Zr5NbC6 in C2/m, (010) surface, 9.8 Å film by r2SCAN+SOC → density of states within about 0.2 eV of the Fermi level 0.307 states/eV per atom
HfCu2 in P6/mmm, #191, (11-20) slab, thickness t = 10.6 Å by vdW-DF3-opt2 → density of states within about 0.2 eV of the Fermi level 0.807 states/eV per atom
CoPdNi5 in R3m, (11-20) surface, 5.0 Å film by vdW-DF-C09 → density of states within about 0.2 eV of the Fermi level 1.741 states/eV per atom, spin polarisation near the Fermi level -81.33 %, largest spin moment on one atom 1.864 μB
MgLaCu2, (10-10) film, about 8 Å thick by r2SCAN → density of states within about 0.2 eV of the Fermi level 0.685 states/eV per atom
Co4Ga3Al in P4/mmm, #123, (110) slab, thickness t = 8.0 Å by HISS → density of states within about 0.2 eV of the Fermi level 0.242 states/eV per atom
LaFeSi3 in I4mm, #107 by r2SCAN+rVV10 → density of states within about 0.2 eV of the Fermi level 0.435 states/eV per atom
Pd4Ag3Ga in I4/mmm, #139, (100) slab, thickness t = 4.2 Å by PBEsol → density of states within about 0.2 eV of the Fermi level 0.206 states/eV per atom
Sr3ZnIn in Cmcm, (010) surface, 10.8 Å film by v2-sregTM → density of states within about 0.2 eV of the Fermi level 0.723 states/eV per atom
AgCl, (001) film, approximately 8 Å thick, with Rb on the outermost Ag sites by r2SCAN → density of states within about 0.2 eV of the Fermi level 0.176 states/eV per atom
pyrite-type FeTe2, (001) slab, thickness t = 15.4 Å by LDA → density of states within about 0.2 eV of the Fermi level 0.548 states/eV per atom
Fe3Ni2 in Pmna, #53 by HSE06 (remark: doubtful: the cells may be in different spin or electronic states, so their differences needn't come from the stated change) → density of states within about 0.2 eV of the Fermi level 0.373 states/eV per atom, spin polarisation near the Fermi level -45.33 %, largest spin moment on one atom 3.116 μB [measured: Fe0.6Ni0.4 (alloy, Fm-3m): ordered moment 2.44 μB (polycrystal, for Fe, 298 K, disordered, neutron scattering)]
MgZrRhZn in F-43m by r2SCAN+rVV10 → density of states within about 0.2 eV of the Fermi level 0.635 states/eV per atom, mean Fermi velocity 4.485 10⁵ m/s
VNi2Ge in P21/m, #11 by r2SCAN-L → density of states within about 0.2 eV of the Fermi level 0.745 states/eV per atom
1T-PdSe2, (11-20) slab, thickness t = 7.5 Å by r2SCAN+rVV10 → density of states within about 0.2 eV of the Fermi level 0.438 states/eV per atom
Mn2Fe3Al4 in P-3m1, #164, (10-10) slab, thickness t = 7.1 Å by PBEsol+SOC → density of states within about 0.2 eV of the Fermi level 0.840 states/eV per atom, largest spin moment on one atom 3.518 μB, largest orbital moment on one atom, in size 0.049 μB
Hf3Zr6N in Cmc21, #36, (110) slab, thickness t = 8.3 Å by PBEsol → density of states within about 0.2 eV of the Fermi level 1.116 states/eV per atom
Fe2CoPdNi2, (100) film, thickness: approx. 11 Å, indexing: ordered cell by PBEsol → density of states within about 0.2 eV of the Fermi level 1.027 states/eV per atom, spin polarisation near the Fermi level -64.35 %, largest spin moment on one atom 2.975 μB
LaAuZn2In in I-4m2, (100) surface, 6.5 Å film by AM05 (remark: doubtful) → density of states within about 0.2 eV of the Fermi level 0.771 states/eV per atom
Ti2TaIr in P4/mmm, #123 by v2-sregTM → density of states within about 0.2 eV of the Fermi level 0.850 states/eV per atom, mean Fermi velocity 3.656 10⁵ m/s
Pd5BiSe2 in I4/mmm, #139 by rVV10 → density of states within about 0.2 eV of the Fermi level 0.566 states/eV per atom, shear modulus (Hill average) 14.99 GPa, Young's modulus (Hill average) 40.64 GPa, elastic constant C11 80.82 GPa, elastic constant C12 26.51 GPa, elastic constant C13 40.83 GPa
Ca4LaSe5 in I4/mmm, #139 by PBEsol → density of states within about 0.2 eV of the Fermi level 0.166 states/eV per atom, shear modulus (Hill average) 35.17 GPa, Young's modulus (Hill average) 87.58 GPa, elastic constant C11 102.5 GPa, elastic constant C12 53.18 GPa, elastic constant C13 18.56 GPa
TiRh, (001) film, approximately 8 Å thick, with Ni on the outermost Rh sites by PBEsol → density of states within about 0.2 eV of the Fermi level 0.990 states/eV per atom
Mn2Fe in C2/m, #12, (110) slab, thickness t = 11.7 Å by PBEsol (remark: doubtful) → density of states within about 0.2 eV of the Fermi level 1.176 states/eV per atom, spin polarisation near the Fermi level 1.98 %, largest spin moment on one atom 3.084 μB
ScZrZn3 in Cmcm, #63, (010) slab, thickness t = 12.7 Å by r2SCAN → density of states within about 0.2 eV of the Fermi level 0.760 states/eV per atom
Mg4PtCu in I422, #97, (100) slab, thickness t = 6.4 Å by HSE12s (remark: doubtful) → density of states within about 0.2 eV of the Fermi level 0.339 states/eV per atom
SrCu2As2 in P4/nmm, #129, (100) slab, thickness t = 6.4 Å by r2SCAN → density of states within about 0.2 eV of the Fermi level 0.447 states/eV per atom
CeOsSi3 in I4mm by r2SCAN → density of states within about 0.2 eV of the Fermi level 0.665 states/eV per atom
Ta2WTiC4, (100) film, ca. 9 Å thick by MS-B86bl (remark: doubtful) → density of states within about 0.2 eV of the Fermi level 0.386 states/eV per atom
AgIn4 in I4/m, (110) surface, 19.5 Å film by HSE06 (remark: doubtful: the k-mesh, or the interpolation on it, may be too coarse) → density of states within about 0.2 eV of the Fermi level 0.378 states/eV per atom
Ba2Al in C2/m, #12, (010) slab, thickness t = 9.1 Å by r2SCAN → density of states within about 0.2 eV of the Fermi level 1.158 states/eV per atom
CaGa2Al in Pnma, #62, (001) slab, thickness t = 5.6 Å by WC → density of states within about 0.2 eV of the Fermi level 0.378 states/eV per atom
AgCuGa4 in P4/mmm, #123, (101) slab, thickness t = 10.2 Å by r2SCAN+rVV10 → density of states within about 0.2 eV of the Fermi level 0.337 states/eV per atom